First-principles data

When Ag23Hg(AsO4)7(SO4) (space group P1) is calculated with HSE, the net spin moment is 0.0 Bohr magnetons per atom.
When Ca2PtAuC8 (space group P-6m2) is calculated with r²SCAN, the enthalpy of formation is -0.2 eV atom⁻¹.
When Ra4SnAs4 (space group P42/nmc) is calculated with r2SCAN+rVV10, the volume per atom is 38 A^3/atom.
When a CsAc3SbAsTe2(001) slab (space group P2/m) is calculated with r2SCAN+rVV10 (remark: may be polar), the surface energy σ is 0.8 J m⁻².